SnWS₂TeSe [P3m1] | PBEsol (remark: doubtful: it includes the strain energy of another functional's geometry) | energy of mixing from SnWS2Se2 and SnWS2Te2 in the P3m1 structure 39.40 meV/atom